Within r2SCAN+rVV10, P42/nmc ZrO2(100) on Fd-3m Ge(111), fit 2 is found to have a work per unit area to separate the interface into two free surfaces of 1.02 J/m², a shortest interatomic distance across the interface of 1.83 angstrom and an interfacial dipole of -2.09 eV.